Computed values

[DFT-PBEsol] trigonal AuCuSn₂ (No. 156), arsenic atom occupying a tin lattice site (site 4 of 8), 1 in 24: DOS within ~0.4 eV of EF = 0.352 states/eV per atom
[DFT-r2SCAN] hexagonal Rh₆In₃B₂Sn₂ (No. 189), neutral indium-on-tin antisite defect, 26-atom cell: DOS within ~0.4 eV of EF = 0.358 states/eV per atom
[MS-PBEl] LaCo4B4 (P42/n): DOS within ~0.4 eV of EF = 0.516 states/eV per atom
[optPBE-vdW] monoclinic Sn₂Ge₃ (No. 15), lead atom occupying a tin lattice site (next to 4 Ge), 1 in 12: DOS within ~0.4 eV of EF = 0.120 states/eV per atom
[vdW-DF] Ca6Zn5Ga (Cmmm): DOS within ~0.4 eV of EF = 0.626 states/eV per atom
[HSEsol] triclinic SrMg₁₁Ni (No. 2), neutral nitrogen interstitial, 26-atom cell: DOS within ~0.4 eV of EF = 0.407 states/eV per atom
[DFT (LDA)] NiAs-type scandium monotelluride: DOS within ~0.4 eV of EF = 0.842 states/eV per atom
[DFT-r2SCAN] monoclinic Hf₉In₂Ga₂₅ (No. 12), close pair: DOS within ~0.4 eV of EF = 0.255 states/eV per atom, E(pair) − E(isolated defects) = -0.004 eV